Calculated properties

tetragonal In₂ZrHf in P4/mmm was studied in DFT-r2SCAN, where its interband part of Im ε(ω) at a photon energy of 3 eV equals 16 and its interband part of Im ε(ω) at a photon energy of 5 eV equals 12.

Within DFT-r2SCAN, monoclinic Pd₃HfMg in Cm is found to have a CIELAB lightness of 75, a color coordinate a* of -1, a CIELAB yellow-blue coordinate b* of -1 and a C* (CIELAB color) of 2.

monoclinic C₈H₁₃N₂O₅P in Pc was studied in r2SCAN+rVV10, where its energy spacing of the two uppermost valence bands equals 0.00 eV.

Within DFT-r2SCAN, tetragonal BiGa₃In₄Ba₂ in P-4m2 is found to have a CIELAB lightness of 82, a color coordinate a* of 0.00, a CIELAB yellow-blue coordinate b* of -2 and a C* (CIELAB color) of 2.